First-principles data

EuDy$_2$Ta$_2$WN$_6$(010) slab [Cmcm, no. 63] by r2SCAN meta-GGA => surface formation energy 1.85 J/m2
Ba$_{10}$ThTe$_{24}$ [P422, no. 89] by HSE06 hybrid DFT => theoretical VBM–CBM gap 0.82 eV